DFT results

Within PBEsol on HSE06 geometries, substitutional Nb on the Hf site adjacent to substitutional S on the O site in monoclinic hafnium dioxide (charge -1, spin 1, on the O site with 3 Hf at a mean 2.08 Å, about C1 symmetry, nucleus: Hf with 7 O at 2.05 to 2.26 Å, 3.31 Å from the atom with the most spin) (remark: hardly checked against measurements for such a metal; the isotropic part lacks core polarization) is found to have an isotropic component of the ¹⁷⁷Hf hyperfine tensor of 6.37 MHz and a dipolar ¹⁷⁷Hf hyperfine coupling constant T (A∥ = a_iso + 2T) of -0.09 MHz.